With GAM, we obtain for Ga3AlAs3Sb (space group R3m) (+1.2% shear strain between [0001] and [1-100]) an energy difference ΔE with respect to the unstrained lattice of 0.381 meV per atom and a shear stress τ of 0.388 GPa. Calculations on Pb2Sb2O4BrCl (space group Amm2) (-0.8% uniaxial strain along [001]) with CHGNet 0.3.0 (machine-learned potential) (remark: doubtful: it relaxed to a cell whose proportions differ from the given one's by over 8%) yield an energy difference ΔE with respect to the unstrained lattice of 0.080 meV per atom and a uniaxial stress σ (positive in tension) of -0.148 GPa. Calculations on Ba2InO3F (space group P4/nmm) (+2% biaxial strain in the (001) plane) with r2SCAN meta-GGA yield an energy difference ΔE with respect to the unstrained lattice of 6.621 meV per atom and a mean in-plane normal stress in the tension-positive convention of 2.957 GPa. With PET-OMat-S (machine-learned potential), we obtain for ScZrRuPt (space group F-43m) (-1% biaxial strain in the (001) plane) an energy difference ΔE with respect to the unstrained lattice of -0.006 meV per atom and a mean in-plane normal stress in the tension-positive convention of -0.014 GPa. With PET-MAD-S 1.6 (machine-learned potential), we obtain for Si2CGe (space group Pmm2) (-2.25% uniaxial strain along [010], other dimensions held) an energy difference ΔE with respect to the unstrained lattice of 4.959 meV per atom and a uniaxial stress σ (positive in tension) of -4.634 GPa. With GGA-PBEsol, we obtain for AuBiS2 (space group R-3m, rhombohedral) (-1.5% biaxial strain in the (0001) plane) an energy difference ΔE with respect to the unstrained lattice of 1.774 meV per atom and a mean in-plane normal stress in the tension-positive convention of -0.681 GPa. Calculations on Sn2O3 (tin sesquioxide) (space group C2/m, monoclinic) (-2% biaxial strain in the (001) plane) with rVV10 yield an energy difference ΔE with respect to the unstrained lattice of 4.873 meV per atom and a mean in-plane normal stress in the tension-positive convention of -2.518 GPa. Calculations on MgZnS2 (space group I-42d) (+3% uniaxial strain along [110], other dimensions held) with GGA-PBEsol yield an energy difference ΔE with respect to the unstrained lattice of 5.969 meV per atom and a uniaxial stress σ (positive in tension) of 3.011 GPa. With DFT-LDA, we obtain for YInAl2N4 (space group I-4, tetragonal) (+4.5% biaxial strain in the (001) plane) an energy difference ΔE with respect to the unstrained lattice of 11.68 meV per atom and a mean in-plane normal stress in the tension-positive convention of 2.689 GPa. With SevenNet-0 (machine-learned potential), we obtain for TaTiNb4Si4 (space group P4/m, tetragonal) (+1% biaxial strain in the (001) plane) an energy difference ΔE with respect to the unstrained lattice of 2.026 meV per atom and a mean in-plane normal stress in the tension-positive convention of 1.982 GPa. Calculations on Sc2RuPt (space group P4/mmm, tetragonal) (+3% biaxial strain in the (100) plane, other dimensions held) with GGA-PBEsol yield an energy difference ΔE with respect to the unstrained lattice of 32.46 meV per atom and a mean in-plane normal stress in the tension-positive convention of 9.829 GPa. Calculations on MgZnTe2 (space group Pmc21, orthorhombic) (+2.4% biaxial strain in the (100) plane, other dimensions held) with vdW-DF-C09 yield an energy difference ΔE with respect to the unstrained lattice of 10.64 meV per atom and a mean in-plane normal stress in the tension-positive convention of 2.135 GPa. Calculations on titanium dioxide-II (+2.4% uniaxial strain along [010]) with r2SCAN+D3(BJ)-ATM yield an energy difference ΔE with respect to the unstrained lattice of 3.946 meV per atom and a uniaxial stress σ (positive in tension) of 5.126 GPa. Calculations on BaTeSe2 (space group P4mm, tetragonal) (+2% biaxial strain in the (001) plane, other dimensions held) with BEEF-vdW yield an energy difference ΔE with respect to the unstrained lattice of 9.559 meV per atom and a mean in-plane normal stress in the tension-positive convention of 2.239 GPa. With DFT-LDA, we obtain for AlGa2PAs2 (space group I-4m2, tetragonal) (+1% uniaxial strain along [100]) an energy difference ΔE with respect to the unstrained lattice of 0.823 meV per atom and a uniaxial stress σ (positive in tension) of 1.226 GPa. With LAK, we obtain for InGaN2 (space group R-3m) (+0.8% biaxial strain in the (10-10) plane) an energy difference ΔE with respect to the unstrained lattice of 1.278 meV per atom and a mean in-plane normal stress in the tension-positive convention of 2.452 GPa.